DFT results

1. Pb2Te2Se in Cmcm: DFT-HSE06 calculated energy band gap 0.00 eV
2. Mo2Co3Pt2Ni intermetallic in I-4m2: DFT-PBEsol calculated energy band gap 0.00 eV